We ran r²SCAN on CaLaCo<sub>4</sub>Si<sub>2</sub> (P-6m2) and found that its heat of formation is -0.3 eV per atom.
When ordered KI<sub>0.375</sub>Br<sub>0.5</sub>Cl<sub>0.125</sub> (R-3m) is calculated with r2SCAN+rVV10, the heat of formation is -1.9 eV per atom.